Task: estimate the r2SCAN+U and HSE06 result for NaTl2MoF6 in Fm-3m.
Answer: optical dielectric constant 2.85, lattice contribution to the permittivity ε_latt 23.7, refractive index 1.69, refractive index anisotropy (Δn) 0.000, normal-incidence reflectivity from ε∞ 0.065 and optical polarizability 14.5 Å³ per formula unit

Q: What does r2SCAN give for Sr3Ta2O8 in C2/c?
A: The optical dielectric constant is 3.51, the lattice contribution to the permittivity ε_latt is 7.05, the refractive index is 1.87, the refractive index anisotropy (Δn) is 0.051, the normal-incidence reflectivity from ε∞ is 0.093 and the optical polarizability is 21.6 Å³ per formula unit.